crystal; space group; system; functional; remark; result
Cu4GaLa; No. 216; Zn_Cu, 1 in 16; HSE; doubtful: it includes the strain energy of another functional's geometry; ΔE_sub 0.35 eV
BaBi2Li2Sr; No. 164; -; GGA-PBEsol; -; volume per atom 30.2 Å³ per atom
BaBr2HgO2Pb; No. 8; -; HSE; -; calculated band-gap energy 3.90 eV
GeTaY; No. 139; -; optB88-vdW; -; electronic density of states near the Fermi level (within about 0.4 eV) 0.888 states/eV per atom
SSeZn2; No. 122; -; WC; doubtful: it includes the strain energy of another functional's geometry; formation energy -0.75 eV/atom
CrNiPt2; No. 123; W_Cr, 12.5% W; r²SCAN+rVV10; -; "electronic density of states near the Fermi level (within about 0.4 eV) 0.889 states/eV per atom; spin polarization near the Fermi level 26.80 %; total spin moment per cell 27.3 μB; maximum local spin moment 3.147 μB"
AlCTa2 MAX phase; No. 194; Co_Ta, 1 in 16; GGA-PBEsol; -; ΔE_sub 2.16 eV
Nb4Si3W; No. 140; (101) face, 4.5 Å film; r²SCAN; -; calculated band-gap energy 0.00 eV
CdCu2SnTe4; No. 121; Fe_Cu, 1 in 8; HISS; -; "calculated energy of the lowest unoccupied state relative to the highest occupied state 1.072 eV; total spin moment per cell 3 μB; maximum local spin moment 2.904 μB"
SnPbHgO2Cl2; Cm; -; MACE-MPA-0 (machine-learned potential); -; "Hill-averaged shear modulus GH 10.31 GPa; polycrystalline Young's modulus (Hill) 26.98 GPa; highest zone-center phonon frequency of the computed cell 498.1 cm⁻¹; Poisson's ratio (Voigt–Reuss–Hill average) 0.308; longitudinal sound velocity vl (polycrystalline) 2.382 km s⁻¹; transverse elastic wave velocity in the polycrystal 1.254 km s⁻¹"
AuCuHfIn; No. 216; -; r²SCAN; -; "electronic density of states near the Fermi level (within about 0.2 eV) 0.312 states/eV per atom; mean Fermi velocity ⟨vF⟩ 7.636 10⁵ m/s"
CoNiP2Sr; No. 119; (100) face, 3.8 Å film; HSE; doubtful; EA 4.47 eV
Ge6InTe8; No. 148; 2D sheet, 2 layers; r²SCAN; -; E_vac − EF 5.10 eV
Al4CrHf; No. 51; (001) face, 19.7 Å film; HSE12; doubtful: it includes the strain energy of another functional's geometry; specific surface energy 0.74 J/m2
In3Mg3NiRh2; No. 189; -; HSE; -; electronic density of states near the Fermi level (within about 0.4 eV) 0.343 states/eV per atom
IrPZr2; No. 11; -; GGA-PBEsol; -; lowest optical phonon frequency at Γ (imaginary shown as negative) 89.80 cm⁻¹